the gas-phase ion-pair formation e⁻ + CH2tBu → CH3C(CH)(CH3)2⁺ (rearranged) + H⁻ + e⁻ (parent molecule: neopentyl radical) was studied in CCSD(T)//ωB97X-D3(BJ) (remark: not checked against measurements), where its thermochemical onset at 0 K equals 9.26 eV. IrF on the (211) surface of iridium was studied in rev-vdW-DF2 (remark: this method missed its lab check), where its formation energy E_f with respect to solid iridium and gaseous HF and H₂ equals -0.24 eV. Within r2SCAN + SOC, tetragonal Pd5 Si1 Sn1 (P4/mmm, #123) (cell and coordinates from the r²SCAN meta-GGA) is found to have an average carrier speed at the Fermi level of 7.38 ×10⁵ m/s. Within PBE0-D3(BJ)//ωB97X-D3(BJ), the gas-phase ion-pair formation e⁻ + Hf(NCO)3 → Hf(NCO)2⁺ + NCO⁻ + e⁻ (remark: not checked against measurements) is found to have a thermochemical onset at 0 K of 8.91 eV. A freestanding (001) thin film (t = 1.07 nm) of orthorhombic Si2 Ti1 (Fddd, #70) (a < b < c, 5 atomic layers thick, T = 300 K, transport along [100]) was studied in r2SCAN (remark: not checked against measurements; magnetic here, unlike the bulk, perhaps spuriously; functionals differ widely on its moments), where its ballistic conductance per width G/W at -0.2 eV relative to the Fermi level equals 6.81 G₀/nm, its ballistic conductance per width G/W at -0.1 eV relative to the Fermi level equals 5.91 G₀/nm, its ballistic conductance per width G/W at +0.1 eV relative to the Fermi level equals 6.88 G₀/nm and its ballistic conductance per width G/W at +0.2 eV relative to the Fermi level equals 7.54 G₀/nm. Within r2SCAN, H at the Mo Σ3 (111) symmetric tilt GB with [11̄0] tilt axis (bcc) (0.69 nm² per solute atom) (remark: only its sign was checked against measurements) is found to have a Rice-Wang embrittlement energy per solute atom, signed negative for embrittlers and positive for cohesion enhancers, solute not redistributed after cleavage of -0.31 eV and a segregation-induced change in ideal work of fracture per unit area, solute staying at its as-cleaved site of -0.07 J/m². The reaction Ta(NMe2)5 → Ta(NMe2)4* + NMe2* (Ta(NMe2)5 = pentakis(dimethylamido)tantalum) at a full inhibitor layer of bis(dimethylamino)dimethylsilane (bound by SiMe2(NMe2)2 → SiC4H12N* + C2H6N*; 1.3 per nm²), less one molecule per cell, on clean W(110) (surface cell area 1.48 nm²) was studied in r2SCAN+rVV10, where its partial charge of the reacting W atom at the transition state from Bader analysis equals 0.29 e, its partial charge of the reacting Ta atom at the transition state from Bader analysis equals 2.22 e and its partial charge of the reacting N atom at the transition state from Bader analysis equals -1.19 e. An O atom (bonded to 2 Ga and 1 Zn; 2.33 Å from the defect) at an O vacancy holding one H (charge +1; as H on metal; the missing O was bonded to 2 Ga and 1 Zn; nearest metals Ga at 1.8 Å, Ga at 2.0 Å, Zn at 2.7 Å, Zn at 2.9 Å and Zn at 3.2 Å) in amorphous InGaZnO₄ cooled from the melt at 3 K/ps was studied in LAK on r2SCAN geometries (remark: such values missed their lab check; a learned potential made the glass; the sign means little, as η is near 1), where its ¹⁷O quadrupolar coupling constant C_Q equals -5.12 MHz. Within B2GP-PLYP-D3(BJ)//ωB97X-D3(BJ), gaseous RuF3Cl⁺ (doublet, cation of: chlorotrifluororuthenium) (remark: a ground state's spin is unsure) is found to have an Eel(quartet) − Eel(doublet) of 0.17 eV. Within HSE06, an Al vacancy (VAl) in theta-Al₂O₃ (C2/m, #12) (global-minimum configuration found for each charge state) (remark: the supercell may bias an open shell's anisotropy; not checked against measurements) is found to have a lowest principal value of the force dipole tensor at defect charge q = -1, Fermi level at the top of the valence band (positive when it dilates the crystal) of -12.7 eV, an elastic dipole P_mid (intermediate eigenvalue, positive for outward expansion of the crystal), charge -1, EF = VBM of -3.7 eV and a P1 in the -1 charge state for EF = Ev (elastic dipole principal values ordered P1 ≥ P2 ≥ P3, positive for dilatation of the crystal) of 7.8 eV. the dissociative (e,2e) reaction of gas-phase BHFCl leading to neutral BHCl and the F⁺ ion was studied in CCSD(T)//ωB97X-D3(BJ) (remark: not checked against measurements), where its thermochemical onset at 0 K equals 24.53 eV. The etch reaction Rh(s) + 2 HCl(g) + 2 CO(g) → RhCl2(CO)2(g) + H2(g) of Rh(s) (Fm-3m) was studied in r2SCAN+rVV10, where its energy of the overall reaction per atom removed equals -0.50 eV. Interstitial F in wurtzite GaN (P63mc) (charge -1, no free-carrier scattering, 1e20 defects/cm³, averaged over directions) was studied in r2SCAN + T-matrix and Boltzmann transport (remark: this method missed its lab check on dopants that give free carriers; the defect's scattering is probably a little low), where its phonon thermal conductivity degradation (T = 300 K) equals 32 % and its defect-induced thermal resistivity at room temperature equals 2.0 m K/kW. Within RPBE//rev-vdW-DF2, Pt2Al (Pnma) is found to have an enthalpy of formation at 298 K (harmonic approximation) of -0.842 eV atom⁻¹. Within scalar-relativistic LDA, an isolated pair of neutral Cl and I atoms (lowest electronic state found, relative to the separate atoms) (remark: not checked against measurements) is found to have an interatomic potential energy U(r) at r = 0.25 Å of 9343.9 eV, an interatomic potential energy U(r) at r = 0.3 Å of 6216.7 eV, an interatomic potential energy U(r) at r = 0.35 Å of 4197.4 eV, an interatomic potential energy U(r) at r = 0.4 Å of 2944.5 eV, an interatomic potential energy U(r) at r = 0.45 Å of 2140.1 eV and an interatomic potential energy U(r) at r = 0.5 Å of 1605.4 eV. initially bare Al(111), after adsorbing 7.3 S per nm² (0.83 nm² cell) was studied in r2SCAN+rVV10 (remark: a rebuilt layer, which a real surface needn't reach), where its number of back bonds broken in the simulation cell equals 12. Within rev-vdW-DF2, breakdown of SiClCH₃ already adsorbed on copper (111) into CH₃* and SiCl* (remark: not checked against measurements) is found to have a reaction energy at infinite separation of the adsorbed species of 0.83 eV. Within LDA on PBEsol geometries, anti-site disordering in cubic Si1 V3 (Pm3̄n, #223) (long-range order parameter S = 0.75, with 1 fully ordered and 0 fully disordered) is found to have a g(EF), electronic density of states per atom at the Fermi level of 1.0 states/(eV atom) and a total energy per atom referenced to the perfect lattice of 0.085 eV atom⁻¹. Within ωB97M-V//ωB97X-D3(BJ), the gas-phase dissociation PhEt → CH2Ph + CH3 (parent molecule: ethylbenzene) (remark: not checked against measurements) is found to have a dissociation energy at 0 K of 3.33 eV. Within r2SCAN, a free-standing 0.48 nm diameter [2-1-10] nanowire of MoP (P-6m2) (4 atoms per repeat, as Mo2P2) (remark: not checked against measurements) is found to have an energy ΔE above the bulk crystalline phase (T = 0 K) of 1.713 eV atom⁻¹ and an energy relative to bulk, normalised to the nominal surface area (T = 0 K) of 2.27 J/m². Within r2SCAN on r2SCAN+rVV10 geometries, a vacuum-separated ZrO₂ (011) slab containing 8 cation planes and constructed from the non-centrosymmetric orthorhombic structure (space group Pca2_1) (polar axis [001], replacements of 3 O by 2 N, 1 per side per 38 Å² cell) (remark: not checked against measurements; includes the effect of the field from its faces' net charge; it may have no barrier to the lower form; only metastable) is found to have a surface excess energy per unit area, averaged over the top and bottom surfaces and referenced to the crystal and free NH₃ and H₂O at 0 K of 3.491 J/m² and an energy measured from bulk monoclinic (P21/c) and reservoirs of free NH₃ and H₂O at 0 K of 1080.5 meV per cation. Within r2SCAN+rVV10//rev-vdW-DF2, CH₂OH(ads) → CH₂(ads) + OH(ads) on Mo₅Si₃(110) with Si termination (remark: not checked against measurements) is found to have a reaction energy at infinite separation of the adsorbed species of -1.43 eV. Within r2SCAN, a Ga atom (bonded to 4 O at 1.83 to 1.88 Å) (the higher in coupling of 2 such) in amorphous In-Ga-Zn oxide (In:Ga:Zn = 1:2:1) (defect-free, quenched sample 4) (remark: such values missed their lab check; a learned potential made the glass) is found to have a ⁷¹Ga quadrupole coupling C_Q (eQV_zz/h) of 14.6 MHz and an asymmetry parameter η of the electric field gradient tensor of 0.18. Within r2SCAN ΔSCF on r2SCAN+rVV10 geometries, a C atom (in CH3O; bonded to 3 H and O) of reacted HCHO (turned into CH3O (with H from the slab, on Si)) on H-terminated Si(100)-(2×1) (one H per dimer atom) (surface coverage 0.85 nm⁻²) (remark: not checked against measurements; other products may be lower) is found to have a C 1s core-level shift with respect to gaseous HCHO (its C bound to 2 H and O) of -3.74 eV, an initial-state part of the C 1s shift (relative to C bonded to 2 H and O in gaseous HCHO) of -1.19 eV and a final-state (screening) part of the C 1s shift (relative to C bonded to 2 H and O in gaseous HCHO) of -2.55 eV.